First-principles data

Ta3Si2 (P4/mbm) by DFT (r2SCAN) => K_0 225 GPa
KHoBeF6 (P21/m, monoclinic) by DFT (r2SCAN) => K_0 55 GPa
Mg3ZrIr4 (P4/mmm, tetragonal) by DFT (r2SCAN) => K_0 173 GPa
CuAu2Sn4 (C2/m) by DFT (r2SCAN) => K_0 74 GPa
Sc5NiIn4 (P4/mmm, tetragonal) by DFT (r2SCAN) => K_0 78 GPa
Ti4Sn2CP (P-3m1) by DFT (r2SCAN) => K_0 128 GPa
CaSc2Mg3 (P4/mmm, tetragonal) by DFT (r2SCAN) => K_0 41 GPa
Ca2Pt3Ge (R-3m) by DFT (r2SCAN) => K_0 129 GPa
SrLaGa4 (P6/mmm) by DFT (r2SCAN) => K_0 58 GPa
Ti3VIn2 (P-3m1, trigonal) by DFT (r2SCAN) => K_0 98 GPa
CrFeNi6 (P4/mmm) by DFT (r2SCAN) => K_0 195 GPa
La4NiIr (C2/m, monoclinic) by DFT (r2SCAN) => K_0 24 GPa
Cu2HfS3 (P21/m, monoclinic) by DFT (r2SCAN) => K_0 59 GPa
Sc2GeP (Cmcm, orthorhombic) by DFT (r2SCAN) => K_0 97 GPa
Ba4TiN4 (P-1, triclinic) by DFT (r2SCAN) => K_0 57 GPa
La3In7 (Cmmm) by DFT (r2SCAN) => K_0 48 GPa